Computed values

We ran hybrid DFT (HSE06) on Cu3Sc3SiSe8 [P-4] (under biaxial strain of -3.6% in the (001) plane) and found that its calculated band gap is 2.21 eV. When AgCuGa2S2Te2 [C2] is calculated with hybrid DFT (HSE06), the calculated band gap is 1.38 eV. When PNO [P32] is calculated with DSH, the calculated band gap is 8.87 eV. We ran hybrid DFT (HSE06) on RuIr2 [I4/mmm] and found that its calculated band gap is 0.00 eV. When LuCuO2 [P63/mmc] is calculated with DD-r²SCANH+SOC, the calculated band gap is 4.50 eV. When Al2InGa2As5 [Cm] is calculated with DD-PBE0, the calculated band gap is 1.23 eV. We ran HSE03 on AgGa [P-6m2] and found that its calculated band gap is 0.00 eV. When Ta3NbAs4S4 [Pm] is calculated with hybrid DFT (HSE06), the calculated band gap is 0.00 eV.